{"formula": "baddeleyite (ZrO2)", "case": "yttrium–magnesium defect pair (Y(Zr)–Mg(Zr)), charge 0, spin 1/2, about C1 symmetry, nucleus: Zr with 7 O at 2.11 to 2.28 Å, 3.12 Å from the atom with the most spin", "xc": "DFT-HSE06", "remark": "the isotropic part is numerically unsure by about 3 MHz; the isotropic part lacks core polarization", "principal ⁹¹Zr hyperfine value (smallest in size) [MHz]": 2.02, "principal ⁹¹Zr hyperfine value (middle in size) [MHz]": 3.35, "principal ⁹¹Zr hyperfine value (largest in size) [MHz]": 3.76}